optB86b-vdW predicts that La$_2$Zn (Cmcm) (remark: doubtful: it includes the strain energy of another functional's geometry) has a heat of formation of -0.20 eV/atom.
r2SCAN+D3(BJ)-ATM gives ordered Ga$_{0.25}$Al$_{1.75}$NAs (R3m) (remark: doubtful: it includes the strain energy of another functional's geometry) a heat of formation of -0.60 eV/atom.
RPA@r2SCAN predicts that Co4HfNbSi4 (Cmmm) has a heat of formation of -0.52 eV/atom.
PET-OMat-S (machine-learned potential) gives CoFeSrSi$_2$ (I-4m2) a heat of formation of -0.46 eV/atom.
r2SCAN+SOC gives Ga$_2$Ru$_2$LaC (P4/mmm) a heat of formation of -0.50 eV/atom.
PET-OMat-S (machine-learned potential) gives Nb4Pt (R-3m) a heat of formation of -0.20 eV/atom.
LDA predicts that AlCu$_2$Pt (F-43m) has a heat of formation of -0.45 eV/atom.
r2SCAN gives CdCu$_2$GeSe$_2$S$_2$ (P1) a heat of formation of -0.46 eV/atom.
LDA predicts that InGa2AlP4 (C2/m) has a heat of formation of -0.07 eV/atom.
AM05 predicts that ordered CdAs$_{1.25}$P$_{0.75}$ (P2) has a heat of formation of -0.05 eV/atom.
LDA gives Nb$_2$Hf$_2$CN$_2$ (Imm2) a heat of formation of -1.31 eV/atom.
r2SCAN gives ordered YCuGe$_{0.5}$Sn$_{0.5}$ (P-6m2) a heat of formation of -0.69 eV/atom.
rVV10 predicts that ordered LaI$_{0.5}$Br$_{2.5}$ (Cm) has a heat of formation of -2.26 eV/atom.
LDA gives TaNa$_3$SSe$_3$ (R3m) (remark: doubtful: it includes the strain energy of another functional's geometry) a heat of formation of -0.90 eV/atom.
r2SCAN gives Al$_5$Rh$_4$Ru (P4/mmm) a heat of formation of -1.11 eV/atom.
rMS-RPBEl gives Sc$_4$P$_3$S (Cmmm) (remark: doubtful: it includes the strain energy of another functional's geometry) a heat of formation of -1.66 eV/atom.
TM gives Zr2N (Pnnm) a heat of formation of -1.35 eV/atom.
HSE06 predicts that PdCeAs (P6$_3$/mmc) has a heat of formation of -1.73 eV/atom.
r2SCAN gives AgCu$_3$Nb$_2$ (P-6m2) a heat of formation of 0.09 eV/atom.
SevenNet-l3i5 (machine-learned potential) gives MgZn7S8 (P3m1) a heat of formation of -0.88 eV/atom.
MS2 predicts that ordered Cd$_{0.25}$Zn$_{0.75}$O (P-4m2) has a heat of formation of -1.24 eV/atom.
r2SCAN predicts that ordered In$_{0.2}$Sc$_{0.2}$Al$_{0.6}$N (R3m) has a heat of formation of -1.24 eV/atom.
HSE06+D3(BJ) predicts that WVO$_5$ (P4/n) has a heat of formation of -2.24 eV/atom.
HSE06 gives VCdCaO$_4$ (Cm) a heat of formation of -2.17 eV/atom.
PBEsol gives In5P3As2 (I-4m2) a heat of formation of -0.19 eV/atom.
r2SCAN-L predicts that ZrYAs (P4/nmm) has a heat of formation of -1.05 eV/atom.
optB88-vdW gives Al$_3$Pd$_2$RuZr$_3$ (P-62m) a heat of formation of -0.72 eV/atom.
LDA gives Pb2HfZrO6 (R3) (remark: doubtful: it includes the strain energy of another functional's geometry) a heat of formation of -2.75 eV/atom.
AM05 predicts that PdRb$_2$F$_3$Br (Amm2) has a heat of formation of -2.02 eV/atom.
PBEsol gives K2NaLiZn2Se4 (C222) a heat of formation of -0.96 eV/atom.
optB88-vdW predicts that Co$_2$Al$_3$ (P-3m1) has a heat of formation of -0.50 eV/atom.
r2SCAN predicts that InScGd$_2$O (P4/mmm) (remark: not the ground state) has a heat of formation of -1.56 eV/atom.